{"formula": "amorphous Si2N2O network", "case": "reaction Si-O + H2 → Si-H + H-O of one molecule with one Si-O bond, at one 1.64 Å bond picked as typical, with the attacked Si bonded to 1 O and 3 N, and the leaving O to 2 Si at an angle of 157° to the bond, with the molecule beside it, before it reacts", "xc": "r2SCAN+rVV10", "remark": "a learned potential made the glass", "interatomic distance from the attacked Si center to the leaving-group O [Å]": 1.64, "Si···H separation of the attacked centre and the guest molecule's attacking atom [Å]": 2.86, "attacking hydrogen–transferred hydrogen separation [Å]": 0.74, "d(O_leaving–H_transferred) [Å]": 2.75}